Calculated properties

Calculations on the Bi_{As} defect in InAs (charge-neutral) with DFT-PBEsol (remark: the host's gap nearly or wholly closes in this functional) yield a spring constant along the Bi–In axis for each of the 4 nearest In atoms of 5.5 eV/Å².